Computed values

r2SCAN+rVV10 gives Fd-3m PrPt2(111) on P63/mmc TaS2(0001) an ideal work of separation (W_sep) of 2.53 J/m², a shortest distance across the interface of 2.54 Å and an interfacial contact potential of -2.29 eV. r2SCAN+rVV10 predicts that R-3m CdCN2(01-12) on I4/mmm Ba4As2O(001) has an ideal work of separation (W_sep) of 0.924 J/m², a shortest distance across the interface of 2.64 Å and an interface dipole potential step ΔV of 1.61 eV. r2SCAN+rVV10 gives Na(110) deposited on TiGa3(101), lattice match 4 an ideal work of separation (W_sep) of 1.30 J/m², a shortest distance across the interface of 2.85 Å and an interfacial contact potential of -1.56 eV. r2SCAN+rVV10 predicts that In(101) on a NaCl(110) (rock salt type) substrate (remark: this method failed a lab check: a work of adhesion's change between two substrates) has a separation work of 0.330 J/m², a W_ad (capped at 2γ_metal) of 0.329 J/m² and a contact angle θ of 111 deg. r2SCAN+rVV10 gives In(001) deposited on TmMg(110), lattice match 3 an ideal work of separation (W_sep) of 1.98 J/m², a shortest distance across the interface of 3.00 Å and an interfacial contact potential of 0.216 eV. r2SCAN+rVV10 gives RbLaS2(10-14) deposited on CuGaS2(110) an ideal work of separation (W_sep) of 0.541 J/m², a shortest distance across the interface of 2.30 Å and an interface dipole potential step ΔV of -1.80 eV. r2SCAN+rVV10 predicts that TiSi2(001) [Cmcm] deposited on CrB(111) has an ideal work of separation (W_sep) of 3.47 J/m², a shortest distance across the interface of 2.10 Å and an interfacial contact potential of -0.709 eV. r2SCAN+rVV10 gives In(101) on YF3(111) (β-YF3 structure) (remark: this method failed a lab check: a work of adhesion's change between two substrates) a separation work of 0.390 J/m², a W_ad (capped at 2γ_metal) of 0.386 J/m² and a contact angle θ of 105 deg. r2SCAN+rVV10 gives Ba2ZrO4(001) deposited on InAs(110) an ideal work of separation (W_sep) of 0.596 J/m², a shortest distance across the interface of 2.15 Å and an interface dipole potential step ΔV of -2.58 eV. r2SCAN+rVV10 gives ZnSe(110) deposited on TiO2(112) [I41/amd] an ideal work of separation (W_sep) of 0.164 J/m², a shortest distance across the interface of 2.18 Å and an interface dipole potential step ΔV of 0.298 eV. r2SCAN+rVV10 gives PbTe(100) deposited on CdZnTe2(100) [zincblende (110)] an ideal work of separation (W_sep) of 0.288 J/m², a shortest distance across the interface of 2.95 Å and an interface dipole potential step ΔV of -0.456 eV. r2SCAN+rVV10 predicts that P-3m1 Pd3P2S8(0001) on P63/mmc MoTe2(0001) has an ideal work of separation (W_sep) of 0.111 J/m², a shortest distance across the interface of 3.66 Å and an interface dipole potential step ΔV of 0.120 eV. r2SCAN+rVV10 gives CaMg2As2(10-11) deposited on RbF(100) an ideal work of separation (W_sep) of 0.504 J/m², a shortest distance across the interface of 1.96 Å and an interface dipole potential step ΔV of 2.54 eV. r2SCAN+rVV10 predicts that BaCu2O2(001) deposited on Si(110), lattice match 3 has an ideal work of separation (W_sep) of 1.76 J/m², a shortest distance across the interface of 1.68 Å and an interface dipole potential step ΔV of -3.23 eV. r2SCAN+rVV10 gives LaOCl(001) deposited on SrTiO3(100) an ideal work of separation (W_sep) of 0.583 J/m², a shortest distance across the interface of 2.69 Å and an interface dipole potential step ΔV of -0.675 eV. r2SCAN+rVV10 predicts that CaO(100) deposited on hexagonal CdS(10-10) has an ideal work of separation (W_sep) of 0.714 J/m², a shortest distance across the interface of 2.29 Å and an interface dipole potential step ΔV of -2.45 eV. r2SCAN+rVV10 gives TiN(100) deposited on LaS(100) an ideal work of separation (W_sep) of 1.17 J/m², a shortest distance across the interface of 2.68 Å and an interfacial contact potential of 0.686 eV. r2SCAN+rVV10 gives ZrSiS(001) deposited on Cu3Al(001) an ideal work of separation (W_sep) of 1.03 J/m², a shortest distance across the interface of 2.31 Å and an interfacial contact potential of 0.108 eV. r2SCAN+rVV10 predicts that Al(111) deposited on Nb3Si2(100), lattice match 4 has an ideal work of separation (W_sep) of 3.23 J/m², a shortest distance across the interface of 2.46 Å and an interfacial contact potential of 0.734 eV. r2SCAN+rVV10 gives P63mc AlN(10-10) on Pnma GeSe(100) an ideal work of separation (W_sep) of 1.14 J/m², a shortest distance across the interface of 1.99 Å and an interface dipole potential step ΔV of 0.281 eV. r2SCAN+rVV10 gives Pd(111) deposited on Pt(111), lattice match 2 an ideal work of separation (W_sep) of 3.71 J/m², a shortest distance across the interface of 2.54 Å and an interfacial contact potential of -0.555 eV. r2SCAN+rVV10 predicts that LaCu2(0001) deposited on Ti2AlN(0001) has an ideal work of separation (W_sep) of 3.76 J/m², a shortest distance across the interface of 2.39 Å and an interfacial contact potential of -0.499 eV. r2SCAN+rVV10 predicts that TaMoN(001) deposited on Bi2Se3(0001) (remark: this method failed a lab check: work of separation) has an ideal work of separation (W_sep) of 0.815 J/m². r2SCAN+rVV10 predicts that PrH2(111) deposited on Pr(0001) has an ideal work of separation (W_sep) of 1.41 J/m², a shortest distance across the interface of 2.37 Å and an interfacial contact potential of -0.429 eV.